MgSiTe3 [R3m], sheet, 1 layer; r²SCAN (remark: doubtful: it includes the strain energy of another functional's geometry); heat of formation: -0.21 eV/atom
HfTiGa2As2 [C2, monoclinic]; MACE-MPA-0 (machine-learned potential); heat of formation: -0.50 eV/atom
In2AlGa2As4Sb [Cm, monoclinic]; PET-OMAD-S (machine-learned potential); heat of formation: -0.24 eV/atom
Zr4Ti2NbMoSi8 [Cm]; GGA-PBEsol (remark: doubtful: it includes the strain energy of another functional's geometry); heat of formation: -0.80 eV/atom
NbW3Se4Te4 [Pm, monoclinic]; PBE+D3(BJ); heat of formation: -0.36 eV/atom
ordered Zr0.5Ti0.5N [R-3m, rhombohedral]; GGA-PBEsol (remark: doubtful: it includes the strain energy of another functional's geometry); heat of formation: -1.91 eV/atom
ZrSiO4 [P2, monoclinic]; revPBE (remark: doubtful: it includes the strain energy of another functional's geometry); heat of formation: -2.81 eV/atom; vs experimental value: ZrSiO4 (zircon, I41/amd): formation enthalpy = -2033.4 kJ/mol (298 K)
V2WMoS8 [Pmm2, orthorhombic]; PET-MAD-S 1.6 (machine-learned potential) (remark: doubtful: it includes the strain energy of another functional's geometry); heat of formation: -0.99 eV/atom